Computed values

At the DFT-r2SCAN level, BaLa2GeS2 (space group P-3m1) shows an energy of formation of -1.94 eV per atom.

According to r²SCAN+rVV10, MgY₃N (space group Pm3̄m) has an energy of formation of -0.85 eV per atom.